When Sn2CdNa6 (space group C2/m, monoclinic) is calculated with r2SCAN meta-GGA, the average nearest-neighbor distance at the 2-coordinate Cd site is 2.741 Å.